Calculated properties

We ran r2SCAN meta-GGA on the (001) surface of CoPSe (space group Pbca) (ending in Se over Co) and found that its Se surface-atom displacement along the outward normal, referenced to the slab center is -0.05 Å.

We ran r²SCAN with HSE06 band edges on a nitrogen-for-oxygen substitution (NO) in orthorhombic barium zinc oxide (BaZn2O3) (space group Immm) (4j, frac. coords. 0.5 0 0.21) (remark: further charges may be stable) and found that its E(3+/1+) - E_VBM is 0.65 eV, its E_CBM - E(3+/1+) is 2.50 eV, its E(1+/0) - E_VBM is 0.82 eV, its E_CBM - E(1+/0) is 2.33 eV, its E(0/1-) - E_VBM is 1.34 eV and its E_CBM - E(0/1-) is 1.81 eV.

When the (21-30) 2H-AlP surface (outermost layer AlP, subsurface AlP, from the bulk band edges) is calculated with HSE06 hybrid DFT, the electron affinity χ is 3.42 eV.

When the (210) surface of MnSb2O4 (space group P42/mbc) (ending in SbO2 over SbO2, O, Sb (out of SbO), O, Mn2Sb2, O, O, O (out of SbO), O, 2 O (out of SbO2), Sb (out of SbO2) and 2 Mn, from the bulk band edges) is calculated with r²SCAN+U, the electron affinity χ is 3.92 eV.